Computed values

NaCl-type barium oxide by r²SCAN → lattice constant a 5.584 Å, density 5.850 g/cm³, mean distance to the nearest neighbour 2.792 Å; vs measured: a = 5.524 Å, density = 5.992 g/cm³